Pd3Pt4Zn [C2/m] by DFT (r2SCAN) -> shear modulus of elasticity 59.4 GPa, E-modulus 164 GPa, Poisson's ratio σ 0.38, D_calc 16.2 g/cm^3, incompressibility K 220 GPa, AU 1.1
C14H12ClNO2S [No. 2] by r2SCAN+rVV10 -> electron effective mass m* 2.90 m_0
Sn3CaS4 [No. 65] by DFT (r2SCAN) -> fraction of incident sunlight absorbed by an opaque specimen 59 %, luminous transmittance of a 10 nm thick film 31 %, hyperbolic spectral bandwidth Δ(ħω) 0.00 eV, mean ε2 over 800–2500 nm (interband only, no Drude term) 6.0
InY4Te2 [No. 63] by r2SCAN+rVV10 -> CIELAB lightness L* 70, color coordinate a* -4, yellowness (b*) 7, CIELAB chroma C* 8
NpSrN3 [No. 12] by DFT (r2SCAN) -> mh* along c 0.26 m_0, hole effective mass along [010] 0.27 m_0
HoPm2Rb3Se6 [No. 12] by r2SCAN+rVV10 -> electron effective mass along the b axis 0.47 m_0, electron effective mass along the a axis 0.47 m_0, out-of-plane (⊥ ab) electron effective mass m* 0.70 m_0
SnPd4Si3 [No. 6] by DFT (r2SCAN) -> bare plasma frequency ωpl 5.24 eV, Fermi-surface rms average of vF 8.12 ×10⁵ m/s, bulk resistivity × electron mean free path 15.0 ×10⁻¹⁶ Ω m², plasma frequency along the direction where it is lowest 4.67 eV, maximum Drude plasma frequency 5.72 eV, figure of merit ρλ along the optimal transport axis 12.2 ×10⁻¹⁶ Ω m²
ZnBi2F12 [No. 2] by r2SCAN+rVV10 -> incompressibility 29 GPa